| crystal | case | method | remark | result |
|---|---|---|---|---|
| α-cristobalite SiO$_2$(101) with 4.9 Q³ silanols/nm² | surface O atom (bonded to Si, and to B of the adsorbate; 0.3 Å below the adsorbate-free surface's top heavy atom) beside the adsorbed product of the step O-BCl2* + H2O → O-BCl(OH)* + HCl (earlier: BCl3 binds at O-H and loses Cl as HCl), surface concentration Γ = 0.61 nm⁻² | r2SCAN+rVV10 | the product may have lower forms | bond length O-Si 1.61 Å; bond length O-B (to the adsorbate) 1.34 Å |
| the reaction HCN* → CN* + H* on Al-terminated γ-TiAl(110) | - | RPBE//rev-vdW-DF2 | not checked against measurements | reaction energy (each species adsorbed separately) 0.22 eV |